Computed values

| crystal | symmetry | theory | remark | energy of mixing from ScGa3O6 and AlGa3O6 in the Cm structure [meV/atom] |
|---|---|---|---|---|
| ScAlGa₆O₁₂ | P1, no. 1 | PBE | doubtful: the cell and its end members may not have kept one structure | 0.511 |